Simulation summary

When a 6-atom Pd cluster on monolayer MoTe2 (lowest form found, unreacted with the surface) is calculated with DFT (PBEsol) (remark: the same calculation in r2SCAN+rVV10 missed its lab check; rests on an intact structure that is metastable against reacting with the surface), the energy to split into adsorbed clusters of 4 and 2 atoms is 0.98 eV and the energy to split into adsorbed clusters of 3 and 3 atoms is 0.64 eV.
We ran rev-vdW-DF2 on Cu_6 on bare Ge(100)-p(2×2) featuring buckled surface dimers, no passivation (minimum-energy configuration found, non-reacted with the surface) (remark: the same calculation in r2SCAN+rVV10 missed its lab check; an atom lies within the surface; includes a change of depth between the clusters; rests on an intact structure that is metastable against reacting with the surface) and found that its energy to split into adsorbed clusters of 4 and 2 atoms is 0.35 eV and its energy to split into adsorbed clusters of 3 and 3 atoms is 0.07 eV.
We ran HSE06+D3(BJ)//r2SCAN+rVV10 on the Ti_n cluster (n = 6) on silylated α-cristobalite SiO2(101) (OSiMe3 coverage 2.4 nm⁻², OH coverage 2.4 nm⁻²) (minimum-energy configuration found, non-reacted with the surface) (remark: the same calculation in r2SCAN+rVV10 missed its lab check; may include a change of the surface itself; an atom lies within the surface; includes a change of depth between the clusters; a much lower form may have been missed; rests on an intact structure that is metastable against reacting with the surface; the program warned about an electronic state; the flat form may be barely stable, or a saddle; the heaped form may be barely stable, or a saddle; the flat form isn't level) and found that its energy to split into adsorbed clusters of 4 and 2 atoms is 1.11 eV.
When a 6-atom Pd cluster on θ-TaN(0001), with a full layer of NH in the places of the next N (lowest form found, unreacted with the surface) is calculated with RPBE (remark: the same calculation in r2SCAN+rVV10 missed its lab check; a larger cell may hold a lower, longer shape; rests on an intact structure that is metastable against reacting with the surface; an idealized termination), the energy to split into adsorbed clusters of 4 and 2 atoms is 2.39 eV.